Relaxed structures from a DFT study of an adlayer of cod on Al/Cu-terminated η2-CuAl(001) (axes b < c < a)

They can include metastable forms and reference structures, such as a clean host or a free molecule. Learned potentials proposed many of the starting structures, and made any amorphous part.

A slab (Al60C8Cu55H12), relaxed in rev-vdW-DF2 with the first 80 atoms held:
135
Lattice="11.861 0 0 -5.7262 10.3872 0 0 0 30" pbc="T T F"
Al 3.222 1.439 6
Cu 5.719 1.651 6.026
Al -0.295 3.516 6
Cu 2.202 3.728 6.026
Al 8.048 5.594 6
Cu -1.315 5.806 6.026
Al 4.531 7.671 6
Cu 7.028 7.883 6.026
Al 1.013 9.749 6
Cu 3.511 9.961 6.026
Al 8.217 1.863 6.053
Al 4.699 3.94 6.053
Al 1.182 6.018 6.053
Al -2.335 8.095 6.053
Al 6.008 10.173 6.053
Cu 1.074 1.818 7.314
Cu 9.417 3.895 7.314
Cu 5.9 5.973 7.314
Cu 2.382 8.05 7.314
Cu -1.135 10.128 7.314
Cu 10.333 1.429 7.399
Cu 6.815 3.507 7.399
Cu 3.298 5.584 7.399
Cu -0.219 7.662 7.399
Cu -3.737 9.739 7.399
Al 5.745 1.694 8.638
Al 2.228 3.772 8.638
Al -1.29 5.849 8.638
Al 7.054 7.926 8.638
Al 3.536 10.004 8.638
Al 2.954 0.985 8.86
Al -0.563 3.063 8.86
Al 7.78 5.14 8.86
Al 4.263 7.217 8.86
Al 0.745 9.295 8.86
Al 0.163 0.276 9.083
Al 8.507 2.353 9.083
Al 4.989 4.431 9.083
Al 1.472 6.508 9.083
Al -2.046 8.586 9.083
Cu 7.436 0.541 10.321
Cu 3.919 2.618 10.321
Cu 0.401 4.696 10.321
Cu -3.116 6.773 10.321
Cu 5.227 8.851 10.321
Cu 4.834 0.152 10.406
Cu 1.317 2.229 10.406
Cu -2.201 4.307 10.406
Cu 6.143 6.384 10.406
Cu 2.625 8.462 10.406
Al 9.552 0.107 11.668
Cu 0.189 0.319 11.694
Al 2.686 0.531 11.72
Al 6.035 2.185 11.668
Cu 8.532 2.397 11.694
Al -0.832 2.608 11.72
Al 2.517 4.262 11.668
Cu 5.015 4.474 11.694
Al 7.512 4.686 11.72
Al -1 6.34 11.668
Cu 1.497 6.551 11.694
Al 3.995 6.763 11.72
Al -4.518 8.417 11.668
Cu -2.02 8.629 11.694
Al 0.477 8.841 11.72
Cu 7.404 0.486 12.982
Cu 3.886 2.564 12.982
Cu 0.369 4.641 12.982
Cu -3.148 6.718 12.982
Cu 5.195 8.796 12.982
Cu 4.802 0.097 13.067
Cu 1.284 2.175 13.067
Cu -2.233 4.252 13.067
Cu 6.111 6.33 13.067
Cu 2.593 8.407 13.067
Al 0.214 0.362 14.305
Al 8.557 2.44 14.305
Al 5.04 4.517 14.305
Al 1.523 6.595 14.305
Al -1.995 8.672 14.305
Al 5.805 1.764 14.518
Al -1.249 5.915 14.528
Al 7.098 7.993 14.525
Al 3.581 10.07 14.533
Al 2.216 3.797 14.597
Al 2.999 0.995 14.724
Al -0.576 3.123 14.744
Al 4.301 7.269 14.734
Al 7.799 5.184 14.758
Al 0.777 9.339 14.754
Cu 4.141 3.018 16.037
Cu 3.252 5.451 15.977
Cu 10.261 1.29 16.075
Cu 6.686 3.391 16.096
Cu -0.305 7.521 16.066
Cu -3.828 9.595 16.07
Cu 7.691 0.977 16.169
Cu 0.681 5.118 16.177
Cu -2.872 7.192 16.171
Cu 5.496 9.29 16.188
Al 0.631 1.054 17.123
Al 8.92 3.062 17.111
Al 1.891 7.181 17.12
Al -1.633 9.299 17.116
Cu 3.055 1.146 17.21
Cu -0.44 3.232 17.242
Cu 4.334 7.347 17.223
Al 6.758 7.422 17.241
Al 5.504 1.342 17.292
Cu 7.832 5.26 17.265
Al -1.515 5.457 17.307
Cu 0.832 9.447 17.256
Al 3.307 9.605 17.294
Al 2.158 3.536 17.607
Al 5.21 4.919 17.576
H 2.529 5.351 19.25
C 2.905 4.309 19.337
C 4.435 4.35 19.384
H 4.813 3.31 19.494
H 4.39 7.1 19.706
H 1.101 3.674 20.345
H 6.148 5.368 20.255
C 2.193 3.652 20.526
C 5.079 5.212 20.502
H 2.473 2.583 20.588
C 4.454 6.595 20.701
H 5.164 7.229 21.267
C 3.109 6.728 21.36
H 2.771 7.77 21.425
H 5.094 4.674 21.464
C 2.465 4.309 21.906
C 2.29 5.804 21.888
H 3.472 4.032 22.244
H 1.353 6.176 22.317
H 1.768 3.871 22.638

A slab (Al60C8Cu55H12), relaxed in rev-vdW-DF2 with the first 80 atoms held:
135
Lattice="11.861 0 0 -5.7262 10.3872 0 0 0 30" pbc="T T F"
Al 3.222 1.439 6
Cu 5.719 1.651 6.026
Al -0.295 3.516 6
Cu 2.202 3.728 6.026
Al 8.048 5.594 6
Cu -1.315 5.806 6.026
Al 4.531 7.671 6
Cu 7.028 7.883 6.026
Al 1.013 9.749 6
Cu 3.511 9.961 6.026
Al 8.217 1.863 6.053
Al 4.699 3.94 6.053
Al 1.182 6.018 6.053
Al -2.335 8.095 6.053
Al 6.008 10.173 6.053
Cu 1.074 1.818 7.314
Cu 9.417 3.895 7.314
Cu 5.9 5.973 7.314
Cu 2.382 8.05 7.314
Cu -1.135 10.128 7.314
Cu 10.333 1.429 7.399
Cu 6.815 3.507 7.399
Cu 3.298 5.584 7.399
Cu -0.219 7.662 7.399
Cu -3.737 9.739 7.399
Al 5.745 1.694 8.638
Al 2.228 3.772 8.638
Al -1.29 5.849 8.638
Al 7.054 7.926 8.638
Al 3.536 10.004 8.638
Al 2.954 0.985 8.86
Al -0.563 3.063 8.86
Al 7.78 5.14 8.86
Al 4.263 7.217 8.86
Al 0.745 9.295 8.86
Al 0.163 0.276 9.083
Al 8.507 2.353 9.083
Al 4.989 4.431 9.083
Al 1.472 6.508 9.083
Al -2.046 8.586 9.083
Cu 7.436 0.541 10.321
Cu 3.919 2.618 10.321
Cu 0.401 4.696 10.321
Cu -3.116 6.773 10.321
Cu 5.227 8.851 10.321
Cu 4.834 0.152 10.406
Cu 1.317 2.229 10.406
Cu -2.201 4.307 10.406
Cu 6.143 6.384 10.406
Cu 2.625 8.462 10.406
Al 9.552 0.107 11.668
Cu 0.189 0.319 11.694
Al 2.686 0.531 11.72
Al 6.035 2.185 11.668
Cu 8.532 2.397 11.694
Al -0.832 2.608 11.72
Al 2.517 4.262 11.668
Cu 5.015 4.474 11.694
Al 7.512 4.686 11.72
Al -1 6.34 11.668
Cu 1.497 6.551 11.694
Al 3.995 6.763 11.72
Al -4.518 8.417 11.668
Cu -2.02 8.629 11.694
Al 0.477 8.841 11.72
Cu 7.404 0.486 12.982
Cu 3.886 2.564 12.982
Cu 0.369 4.641 12.982
Cu -3.148 6.718 12.982
Cu 5.195 8.796 12.982
Cu 4.802 0.097 13.067
Cu 1.284 2.175 13.067
Cu -2.233 4.252 13.067
Cu 6.111 6.33 13.067
Cu 2.593 8.407 13.067
Al 0.214 0.362 14.305
Al 8.557 2.44 14.305
Al 5.04 4.517 14.305
Al 1.523 6.595 14.305
Al -1.995 8.672 14.305
Al 2.257 3.862 14.513
Al -1.254 5.921 14.53
Al 7.089 7.993 14.531
Al 3.575 10.071 14.529
Al 5.776 1.695 14.596
Al 2.942 1.025 14.721
Al 7.808 5.194 14.733
Al 0.806 9.314 14.747
Al -0.537 3.112 14.755
Al 4.29 7.256 14.755
Cu 4.155 3.002 16.019
Cu 6.717 3.4 15.989
Cu 10.25 1.288 16.067
Cu 3.257 5.417 16.087
Cu -0.306 7.53 16.073
Cu -3.82 9.589 16.072
Cu 7.673 0.993 16.187
Cu 0.656 5.132 16.168
Cu -2.863 7.221 16.185
Cu 5.479 9.267 16.177
Al 0.587 0.984 17.117
Al 8.893 3.052 17.117
Al 1.891 7.209 17.115
Al -1.586 9.373 17.112
Cu 3.046 1.153 17.208
Cu 7.859 5.267 17.219
Cu 0.833 9.485 17.247
Cu -0.473 3.214 17.257
Al 2.032 3.399 17.287
Al -1.532 5.458 17.296
Cu 4.342 7.321 17.259
Al 6.758 7.422 17.256
Al 3.301 9.613 17.305
Al 5.58 1.53 17.605
Al 5.316 4.871 17.568
H 3.936 3.706 19.284
C 5.032 3.887 19.329
C 5.738 2.529 19.383
H 6.835 2.698 19.447
H 3.325 1.241 19.785
H 5.707 0.551 20.286
H 4.736 5.786 20.318
C 5.329 1.565 20.526
C 5.292 4.845 20.498
H 6.363 5.123 20.527
C 3.821 1.442 20.764
H 3.627 0.524 21.352
C 3.072 2.565 21.429
H 5.83 1.829 21.471
H 1.999 2.358 21.528
C 3.498 3.736 21.93
C 4.888 4.31 21.899
H 5.63 3.571 22.23
H 2.73 4.381 22.371
H 4.952 5.144 22.616

A slab (Al60C8Cu55H12), relaxed in rev-vdW-DF2 with the first 80 atoms held:
135
Lattice="11.861 0 0 -5.7262 10.3872 0 0 0 30" pbc="T T F"
Al 3.222 1.439 6
Cu 5.719 1.651 6.026
Al -0.295 3.516 6
Cu 2.202 3.728 6.026
Al 8.048 5.594 6
Cu -1.315 5.806 6.026
Al 4.531 7.671 6
Cu 7.028 7.883 6.026
Al 1.013 9.749 6
Cu 3.511 9.961 6.026
Al 8.217 1.863 6.053
Al 4.699 3.94 6.053
Al 1.182 6.018 6.053
Al -2.335 8.095 6.053
Al 6.008 10.173 6.053
Cu 1.074 1.818 7.314
Cu 9.417 3.895 7.314
Cu 5.9 5.973 7.314
Cu 2.382 8.05 7.314
Cu -1.135 10.128 7.314
Cu 10.333 1.429 7.399
Cu 6.815 3.507 7.399
Cu 3.298 5.584 7.399
Cu -0.219 7.662 7.399
Cu -3.737 9.739 7.399
Al 5.745 1.694 8.638
Al 2.228 3.772 8.638
Al -1.29 5.849 8.638
Al 7.054 7.926 8.638
Al 3.536 10.004 8.638
Al 2.954 0.985 8.86
Al -0.563 3.063 8.86
Al 7.78 5.14 8.86
Al 4.263 7.217 8.86
Al 0.745 9.295 8.86
Al 0.163 0.276 9.083
Al 8.507 2.353 9.083
Al 4.989 4.431 9.083
Al 1.472 6.508 9.083
Al -2.046 8.586 9.083
Cu 7.436 0.541 10.321
Cu 3.919 2.618 10.321
Cu 0.401 4.696 10.321
Cu -3.116 6.773 10.321
Cu 5.227 8.851 10.321
Cu 4.834 0.152 10.406
Cu 1.317 2.229 10.406
Cu -2.201 4.307 10.406
Cu 6.143 6.384 10.406
Cu 2.625 8.462 10.406
Al 9.552 0.107 11.668
Cu 0.189 0.319 11.694
Al 2.686 0.531 11.72
Al 6.035 2.185 11.668
Cu 8.532 2.397 11.694
Al -0.832 2.608 11.72
Al 2.517 4.262 11.668
Cu 5.015 4.474 11.694
Al 7.512 4.686 11.72
Al -1 6.34 11.668
Cu 1.497 6.551 11.694
Al 3.995 6.763 11.72
Al -4.518 8.417 11.668
Cu -2.02 8.629 11.694
Al 0.477 8.841 11.72
Cu 7.404 0.486 12.982
Cu 3.886 2.564 12.982
Cu 0.369 4.641 12.982
Cu -3.148 6.718 12.982
Cu 5.195 8.796 12.982
Cu 4.802 0.097 13.067
Cu 1.284 2.175 13.067
Cu -2.233 4.252 13.067
Cu 6.111 6.33 13.067
Cu 2.593 8.407 13.067
Al 0.214 0.362 14.305
Al 8.557 2.44 14.305
Al 5.04 4.517 14.305
Al 1.523 6.595 14.305
Al -1.995 8.672 14.305
Al 2.266 3.86 14.513
Al -1.252 5.926 14.512
Al 7.089 7.992 14.519
Al 3.579 10.083 14.517
Al 5.778 1.707 14.59
Al 2.945 1.025 14.712
Al -0.54 3.104 14.749
Al 7.797 5.178 14.71
Al 0.807 9.316 14.745
Al 4.287 7.255 14.766
Cu 6.726 3.384 16.021
Cu 10.221 1.299 16.086
Cu 4.166 3.007 16.054
Cu 0.652 5.118 16.144
Cu 3.268 5.401 16.113
Cu -0.307 7.525 16.064
Cu -3.831 9.585 16.061
Cu 7.671 0.988 16.186
Cu -2.865 7.223 16.174
Cu 5.469 9.259 16.155
Al 0.563 0.973 17.115
Al 1.886 7.193 17.113
Al -1.594 9.37 17.105
Cu 3.016 1.144 17.175
Cu -0.497 3.203 17.249
Cu 7.851 5.267 17.17
Al -1.553 5.413 17.224
Al 6.752 7.428 17.231
Cu 0.827 9.47 17.241
Al 8.828 2.974 17.325
Al 2.008 3.386 17.268
Cu 4.345 7.301 17.279
Al 3.298 9.585 17.267
Al 5.59 1.512 17.59
Al 5.327 4.836 17.625
H 4.179 2.09 19.426
C 5.251 2.374 19.42
H 7.863 5.305 19.413
C 5.249 3.931 19.476
H 7.323 0.349 19.648
H 9.597 3.757 19.847
H 4.231 4.235 19.794
H 9.373 1.54 19.886
C 8.563 3.429 20.028
C 8.432 2.081 20.069
C 7.683 4.617 20.275
C 7.322 1.145 20.422
C 6.177 4.566 20.524
C 5.884 1.623 20.605
H 5.866 5.62 20.641
H 5.289 0.709 20.776
H 8.152 5.158 21.122
H 7.654 0.619 21.341
H 5.795 2.203 21.54
H 5.999 4.109 21.515

A slab (Al60C8Cu55H12), relaxed in rev-vdW-DF2 with the first 80 atoms held:
135
Lattice="11.861 0 0 -5.7262 10.3872 0 0 0 30" pbc="T T F"
Al 3.222 1.439 6
Cu 5.719 1.651 6.026
Al -0.295 3.516 6
Cu 2.202 3.728 6.026
Al 8.048 5.594 6
Cu -1.315 5.806 6.026
Al 4.531 7.671 6
Cu 7.028 7.883 6.026
Al 1.013 9.749 6
Cu 3.511 9.961 6.026
Al 8.217 1.863 6.053
Al 4.699 3.94 6.053
Al 1.182 6.018 6.053
Al -2.335 8.095 6.053
Al 6.008 10.173 6.053
Cu 1.074 1.818 7.314
Cu 9.417 3.895 7.314
Cu 5.9 5.973 7.314
Cu 2.382 8.05 7.314
Cu -1.135 10.128 7.314
Cu 10.333 1.429 7.399
Cu 6.815 3.507 7.399
Cu 3.298 5.584 7.399
Cu -0.219 7.662 7.399
Cu -3.737 9.739 7.399
Al 5.745 1.694 8.638
Al 2.228 3.772 8.638
Al -1.29 5.849 8.638
Al 7.054 7.926 8.638
Al 3.536 10.004 8.638
Al 2.954 0.985 8.86
Al -0.563 3.063 8.86
Al 7.78 5.14 8.86
Al 4.263 7.217 8.86
Al 0.745 9.295 8.86
Al 0.163 0.276 9.083
Al 8.507 2.353 9.083
Al 4.989 4.431 9.083
Al 1.472 6.508 9.083
Al -2.046 8.586 9.083
Cu 7.436 0.541 10.321
Cu 3.919 2.618 10.321
Cu 0.401 4.696 10.321
Cu -3.116 6.773 10.321
Cu 5.227 8.851 10.321
Cu 4.834 0.152 10.406
Cu 1.317 2.229 10.406
Cu -2.201 4.307 10.406
Cu 6.143 6.384 10.406
Cu 2.625 8.462 10.406
Al 9.552 0.107 11.668
Cu 0.189 0.319 11.694
Al 2.686 0.531 11.72
Al 6.035 2.185 11.668
Cu 8.532 2.397 11.694
Al -0.832 2.608 11.72
Al 2.517 4.262 11.668
Cu 5.015 4.474 11.694
Al 7.512 4.686 11.72
Al -1 6.34 11.668
Cu 1.497 6.551 11.694
Al 3.995 6.763 11.72
Al -4.518 8.417 11.668
Cu -2.02 8.629 11.694
Al 0.477 8.841 11.72
Cu 7.404 0.486 12.982
Cu 3.886 2.564 12.982
Cu 0.369 4.641 12.982
Cu -3.148 6.718 12.982
Cu 5.195 8.796 12.982
Cu 4.802 0.097 13.067
Cu 1.284 2.175 13.067
Cu -2.233 4.252 13.067
Cu 6.111 6.33 13.067
Cu 2.593 8.407 13.067
Al 0.214 0.362 14.305
Al 8.557 2.44 14.305
Al 5.04 4.517 14.305
Al 1.523 6.595 14.305
Al -1.995 8.672 14.305
Al 2.269 3.839 14.528
Al -1.249 5.912 14.531
Al 7.099 7.993 14.532
Al 3.598 10.073 14.516
Al 5.731 1.718 14.6
Al 2.941 1.047 14.746
Al 7.814 5.19 14.731
Al 0.788 9.304 14.72
Al -0.543 3.106 14.755
Al 4.294 7.263 14.754
Cu 7.659 0.939 16.032
Cu 6.768 3.37 15.989
Cu 10.208 1.312 16.087
Cu 3.213 5.444 16.066
Cu -0.311 7.517 16.07
Cu -3.808 9.6 16.075
Cu 4.2 3.045 16.186
Cu 0.643 5.118 16.175
Cu -2.846 7.213 16.187
Cu 5.484 9.286 16.171
Al 0.576 0.983 17.114
Al 5.413 5.107 17.118
Al 1.886 7.223 17.115
Al -1.574 9.37 17.118
Cu 3.08 1.156 17.245
Cu 7.852 5.272 17.215
Cu 0.849 9.457 17.202
Cu -0.51 3.183 17.259
Al 1.999 3.379 17.305
Al -1.587 5.349 17.256
Cu 4.351 7.37 17.255
Al 6.827 7.527 17.297
Al 3.298 9.651 17.29
Al 5.681 1.477 17.614
Al 8.736 2.852 17.567
H 8.447 1.2 19.438
C 6.488 2.065 19.397
C 8.015 2.219 19.358
H 6.041 3.071 19.557
H 9.173 3.948 20.109
H 6.191 0.059 20.182
C 5.953 1.102 20.47
H 4.849 1.168 20.48
C 8.604 3.085 20.506
H 10.46 2.044 20.833
H 7.789 3.537 21.09
C 9.556 2.302 21.419
C 6.469 1.318 21.921
C 9.035 1.028 22.023
H 6.518 2.395 22.139
C 7.772 0.622 22.221
H 9.925 2.967 22.224
H 9.82 0.326 22.328
H 5.711 0.906 22.606
H 1.928 10.007 22.647

A slab (Al60C8Cu55H12), relaxed in rev-vdW-DF2 with the first 80 atoms held:
135
Lattice="11.861 0 0 -5.7262 10.3872 0 0 0 30" pbc="T T F"
Al 3.222 1.439 6
Cu 5.719 1.651 6.026
Al -0.295 3.516 6
Cu 2.202 3.728 6.026
Al 8.048 5.594 6
Cu -1.315 5.806 6.026
Al 4.531 7.671 6
Cu 7.028 7.883 6.026
Al 1.013 9.749 6
Cu 3.511 9.961 6.026
Al 8.217 1.863 6.053
Al 4.699 3.94 6.053
Al 1.182 6.018 6.053
Al -2.335 8.095 6.053
Al 6.008 10.173 6.053
Cu 1.074 1.818 7.314
Cu 9.417 3.895 7.314
Cu 5.9 5.973 7.314
Cu 2.382 8.05 7.314
Cu -1.135 10.128 7.314
Cu 10.333 1.429 7.399
Cu 6.815 3.507 7.399
Cu 3.298 5.584 7.399
Cu -0.219 7.662 7.399
Cu -3.737 9.739 7.399
Al 5.745 1.694 8.638
Al 2.228 3.772 8.638
Al -1.29 5.849 8.638
Al 7.054 7.926 8.638
Al 3.536 10.004 8.638
Al 2.954 0.985 8.86
Al -0.563 3.063 8.86
Al 7.78 5.14 8.86
Al 4.263 7.217 8.86
Al 0.745 9.295 8.86
Al 0.163 0.276 9.083
Al 8.507 2.353 9.083
Al 4.989 4.431 9.083
Al 1.472 6.508 9.083
Al -2.046 8.586 9.083
Cu 7.436 0.541 10.321
Cu 3.919 2.618 10.321
Cu 0.401 4.696 10.321
Cu -3.116 6.773 10.321
Cu 5.227 8.851 10.321
Cu 4.834 0.152 10.406
Cu 1.317 2.229 10.406
Cu -2.201 4.307 10.406
Cu 6.143 6.384 10.406
Cu 2.625 8.462 10.406
Al 9.552 0.107 11.668
Cu 0.189 0.319 11.694
Al 2.686 0.531 11.72
Al 6.035 2.185 11.668
Cu 8.532 2.397 11.694
Al -0.832 2.608 11.72
Al 2.517 4.262 11.668
Cu 5.015 4.474 11.694
Al 7.512 4.686 11.72
Al -1 6.34 11.668
Cu 1.497 6.551 11.694
Al 3.995 6.763 11.72
Al -4.518 8.417 11.668
Cu -2.02 8.629 11.694
Al 0.477 8.841 11.72
Cu 7.404 0.486 12.982
Cu 3.886 2.564 12.982
Cu 0.369 4.641 12.982
Cu -3.148 6.718 12.982
Cu 5.195 8.796 12.982
Cu 4.802 0.097 13.067
Cu 1.284 2.175 13.067
Cu -2.233 4.252 13.067
Cu 6.111 6.33 13.067
Cu 2.593 8.407 13.067
Al 0.214 0.362 14.305
Al 8.557 2.44 14.305
Al 5.04 4.517 14.305
Al 1.523 6.595 14.305
Al -1.995 8.672 14.305
Al 5.79 1.759 14.533
Al 2.289 3.841 14.517
Al 7.096 7.993 14.528
Al 3.578 10.069 14.526
Al -1.305 5.877 14.597
Al -0.525 3.073 14.713
Al 7.768 5.204 14.748
Al 0.78 9.34 14.728
Al 2.986 1.031 14.754
Al 4.282 7.26 14.759
Cu 0.622 5.095 16.032
Cu -0.269 7.524 15.993
Cu 10.241 1.281 16.068
Cu 6.743 3.369 16.073
Cu 3.171 5.465 16.099
Cu -3.824 9.602 16.064
Cu 7.707 0.985 16.188
Cu 4.175 3.053 16.167
Cu -2.837 7.206 16.195
Cu 5.469 9.269 16.171
Al 0.577 0.988 17.123
Al 8.978 3.138 17.112
Al 5.404 5.138 17.116
Al -1.629 9.263 17.12
Cu -0.458 3.217 17.182
Cu 7.909 5.31 17.249
Cu 0.812 9.433 17.203
Al 3.237 9.5 17.245
Cu 3.04 1.141 17.257
Al 5.515 1.298 17.298
Al 1.995 3.427 17.297
Cu 4.311 7.337 17.267
Al 6.821 7.534 17.305
Al -1.36 5.65 17.609
Al 1.693 6.981 17.568
C -0.426 5.877 19.404
C 0.846 6.73 19.406
H -0.124 4.812 19.497
H 0.535 7.787 19.566
H 2.155 4.321 19.863
H 2.91 6.744 20.129
H -1.819 7.2 20.424
H -2.283 5.492 20.458
C -1.416 6.176 20.533
C 1.921 6.388 20.477
C 2.066 4.904 20.813
H 3.043 4.745 21.306
H 1.739 6.942 21.413
C 1.018 4.238 21.665
H 1.275 3.203 21.921
C -0.797 6.039 21.947
H -0.089 6.864 22.104
C -0.14 4.7 22.165
H -1.595 6.175 22.695
H -0.717 3.99 22.767

A slab (Al60C16Cu55H24), relaxed in rev-vdW-DF2 with the first 80 atoms held:
155
Lattice="11.861 0 0 -5.7262 10.3872 0 0 0 30" pbc="T T F"
Al 3.222 1.439 6
Cu 5.719 1.651 6.026
Al -0.295 3.516 6
Cu 2.202 3.728 6.026
Al 8.048 5.594 6
Cu -1.315 5.806 6.026
Al 4.531 7.671 6
Cu 7.028 7.883 6.026
Al 1.013 9.749 6
Cu 3.511 9.961 6.026
Al 8.217 1.863 6.053
Al 4.699 3.94 6.053
Al 1.182 6.018 6.053
Al -2.335 8.095 6.053
Al 6.008 10.173 6.053
Cu 1.074 1.818 7.314
Cu 9.417 3.895 7.314
Cu 5.9 5.973 7.314
Cu 2.382 8.05 7.314
Cu -1.135 10.128 7.314
Cu 10.333 1.429 7.399
Cu 6.815 3.507 7.399
Cu 3.298 5.584 7.399
Cu -0.219 7.662 7.399
Cu -3.737 9.739 7.399
Al 5.745 1.694 8.638
Al 2.228 3.772 8.638
Al -1.29 5.849 8.638
Al 7.054 7.926 8.638
Al 3.536 10.004 8.638
Al 2.954 0.985 8.86
Al -0.563 3.063 8.86
Al 7.78 5.14 8.86
Al 4.263 7.217 8.86
Al 0.745 9.295 8.86
Al 0.163 0.276 9.083
Al 8.507 2.353 9.083
Al 4.989 4.431 9.083
Al 1.472 6.508 9.083
Al -2.046 8.586 9.083
Cu 7.436 0.541 10.321
Cu 3.919 2.618 10.321
Cu 0.401 4.696 10.321
Cu -3.116 6.773 10.321
Cu 5.227 8.851 10.321
Cu 4.834 0.152 10.406
Cu 1.317 2.229 10.406
Cu -2.201 4.307 10.406
Cu 6.143 6.384 10.406
Cu 2.625 8.462 10.406
Al 9.552 0.107 11.668
Cu 0.189 0.319 11.694
Al 2.686 0.531 11.72
Al 6.035 2.185 11.668
Cu 8.532 2.397 11.694
Al -0.832 2.608 11.72
Al 2.517 4.262 11.668
Cu 5.015 4.474 11.694
Al 7.512 4.686 11.72
Al -1 6.34 11.668
Cu 1.497 6.551 11.694
Al 3.995 6.763 11.72
Al -4.518 8.417 11.668
Cu -2.02 8.629 11.694
Al 0.477 8.841 11.72
Cu 7.404 0.486 12.982
Cu 3.886 2.564 12.982
Cu 0.369 4.641 12.982
Cu -3.148 6.718 12.982
Cu 5.195 8.796 12.982
Cu 4.802 0.097 13.067
Cu 1.284 2.175 13.067
Cu -2.233 4.252 13.067
Cu 6.111 6.33 13.067
Cu 2.593 8.407 13.067
Al 0.214 0.362 14.305
Al 8.557 2.44 14.305
Al 5.04 4.517 14.305
Al 1.523 6.595 14.305
Al -1.995 8.672 14.305
Al 5.801 1.764 14.518
Al 7.088 8.012 14.512
Al 3.578 10.076 14.53
Al 2.215 3.791 14.599
Al -1.264 5.847 14.597
Al 2.992 0.982 14.724
Al -0.551 3.083 14.716
Al 7.76 5.173 14.729
Al 4.298 7.267 14.731
Al 0.773 9.345 14.726
Cu 4.131 2.99 16.039
Cu 3.25 5.446 15.973
Cu -2.894 7.135 16.029
Cu -0.323 7.554 15.978
Cu 10.254 1.297 16.071
Cu 6.682 3.374 16.104
Cu -3.79 9.557 16.097
Cu 7.689 0.987 16.172
Cu 0.659 5.13 16.164
Cu 5.491 9.289 16.176
Al 0.633 1.05 17.105
Al 8.962 3.145 17.1
Al 1.854 7.167 17.106
Cu 3.058 1.071 17.209
Cu -0.447 3.261 17.208
Cu 7.809 5.277 17.222
Cu 4.334 7.34 17.215
Al 6.792 7.46 17.243
Cu 0.817 9.42 17.205
Al 5.46 1.234 17.253
Al 3.292 9.6 17.279
Al 2.142 3.523 17.593
Al 5.2 4.9 17.572
Al -1.446 5.671 17.597
Al -1.736 9.003 17.574
H 2.483 5.338 19.229
C 2.875 4.301 19.322
H -0.083 6.848 19.343
C 4.403 4.369 19.383
C -1.183 6.674 19.357
H -2.988 7.86 19.432
C -1.893 8.032 19.361
H 4.799 3.341 19.529
H 4.247 7.116 19.623
H 8.283 5.494 20.011
H -1.176 4.677 20.221
H 6.072 5.469 20.229
H 1.078 3.64 20.328
H -0.428 9.3 20.35
H -2.082 9.929 20.388
C 2.169 3.644 20.515
C 5.012 5.282 20.478
C -1.491 5.697 20.521
C -1.486 9 20.481
H 2.471 2.582 20.593
C 4.341 6.648 20.636
C -2.962 5.62 20.931
H 5.035 7.329 21.166
C 3.001 6.755 21.311
H -0.875 5.923 21.407
H 2.639 7.79 21.377
H 8.733 4.681 21.493
H 5.042 4.774 21.457
C -3.557 6.737 21.745
C 2.419 4.324 21.889
C 2.214 5.816 21.86
C -1.656 8.454 21.922
H 7.266 6.543 22.039
H -0.874 7.707 22.113
H 3.429 4.071 22.236
C -3.027 7.891 22.184
H 1.282 6.173 22.311
H 1.727 3.879 22.622
H -1.464 9.279 22.627
H -3.692 8.53 22.774
